r²SCAN+rVV10 with HSE06 band edges predicts that monoclinic AlGa3N4 (010) [wurtzite (11-20)] on a rhombohedral Ga2O3 (01-12) substrate has a valence offset (film less substrate) of 1.19 eV and a conduction offset (film less substrate) of 0.293 eV.
r²SCAN+rVV10 gives rutile RuO2 (100) deposited on C49 ZrSi2 (010), coincidence cell 2 a shortest distance across of 1.70 Å.
HSE06 + spin-orbit coupling gives the junction between In0.9375Ga0.0625As and InAs0.0625P0.9375 (substrate: GaSb(001)) an electron barrier from the first layer into the second of 0.442 eV, a hole barrier from the first layer into the second of 0.218 eV, a calculated first layer's gap of 0.241 eV and a calculated second layer's gap of 0.901 eV.
r²SCAN+rVV10 gives WC-type MoP (0001) deposited on 4H SiC (0001)A, coincidence cell 3 (remark: this method failed a lab check: work of separation) a work of separation of 5.63 J/m².
DFT-r2SCAN gives orthorhombic perovskite SrHfO3 (space group Pnma, No. 62) a bulk modulus of 167 GPa.
r²SCAN+rVV10 gives body-centered tetragonal In (001) deposited on cubic BaSe (100) (remark: this method failed a lab check: work of separation) a work of separation of 0.543 J/m².
r²SCAN+rVV10 gives hexagonal ScB2 (11-20) deposited on hexagonal GaN (11-20) a shortest distance across of 1.55 Å and an interface dipole of 0.0728 eV.
r²SCAN+rVV10 predicts that cubic SrTiO3 (100) deposited on tetragonal BaTiO3 (100) has a work of separation of 2.97 J/m², a shortest distance across of 1.92 Å and an interface dipole of -2.80 eV.
r²SCAN+rVV10 predicts that a film of Ag (001) on TiN (110) (rock salt type) has a work of separation of 1.93 J/m², a work of adhesion (at most twice the metal's surface energy) of 1.93 J/m², a contact angle of 60.6 degrees and a spacing of 2.35 Å.
a dielectric-dependent hybrid + spin-orbit coupling gives the junction between NaSbO3 and PbTiO3 (substrate: LaGaO3(001)) a hole barrier from the first layer into the second of -1.98 eV, a calculated first layer's gap of 3.39 eV and a calculated second layer's gap of 2.38 eV.
r²SCAN+rVV10 with HSE06 band edges predicts that a film of Hf (0001) on YF3 (010) (β-YF3 type) has an electron barrier of 2.94 eV.
r²SCAN+rVV10 with HSE06 band edges gives cubic NaCl (100) on a rock-salt MgO (100) substrate a valence offset (film less substrate) of -0.982 eV and a conduction offset (film less substrate) of -0.989 eV.